Simulation summary

## (100)-oriented tetragonal AlZn₂CaSi surface (space group I4̄m2, tetragonal), 8.0-Å-thick slab
DFT-PBEsol results
work function Φ: 4.0 eV

## Mg2LaAs2 (space group P-3m1), (10-11) surface, 10.0 Å film
MS0 results
work function Φ: 4.4 eV

## monoclinic Ge₄HfSnO₈ (space group P2/m, monoclinic), neutral Ge vacancy (V_{Ge}) (site 1 of 2), 42-atom simulation cell, with respect to the elemental phases
DFT (r2SCAN) results
defect formation enthalpy ΔH_f: 1.6 eV

## (001)-oriented orthorhombic VNbSi surface (space group Pnma, orthorhombic), 7.9-Å-thick slab
HSEsol results
work function Φ: 4.2 eV

## (110)-oriented monoclinic In₂Cs₂As₂O surface (space group C2/m, monoclinic), 12.1-Å-thick slab
SCAN results
VBM depth below vacuum: 3.4 eV

## In2GaTe3 (space group I4/mmm), (100) surface, 8.6 Å film
DFT (LDA) results
electronic density of states near the Fermi level (within about 0.2 eV): 0.385 states/eV per atom

## chalcopyrite GaAgSe₂
SCAN0 results
calculated max. energy gap near E_F: 2.185 eV
calculated energy gap between occupied and unoccupied states: 2.185 eV
experiment: band gap 1.8 eV (chalcopyrite, 298 K, direct)

## (110)-oriented tetragonal Al₂YLa surface (space group P4/mmm, tetragonal), 20.6-Å-thick slab
DFT (r2SCAN) results
average distance from each atom to its closest neighbor: 3.142 Å
extent of the slab's atomic coordinates along the surface normal: 19.10 Å
minimum distance between any two atoms: 3.083 Å